## Lu4Sb3Se (Cmmm), (201) surface
r²SCAN results
surface formation energy: 0.55 J/m²

## (1 0 2) tetragonal SrMg₂Pd₂ surface (I4/mmm, no. 139)
r²SCAN results
workfunction: 3.16 eV

## triclinic Na₂MgCd₃Al₂Te₈ (P1, no. 1)
HSE06 results
computed minimum vertical gap between the valence and conduction bands: 2.24 eV
ΔE vs. competing phases: 25 meV atom⁻¹

## T2-W₅SiB₂
r²SCAN results
computed bandgap energy: 0.00 eV
observed: band gap 0 eV (Mo5SiB2 type (T2), a metal, no gap)